First-principles data

formula, space group, system, theory, average DOS within approximately ±0.2 eV of the Fermi level [states/eV per atom]
InCuAg₂S₄, #82, "(100) surface, 8.4 Å thin film", r2SCAN+D3(BJ)-ATM, 0.424
ScYSb, #129, -, MS-PBEl, 0.817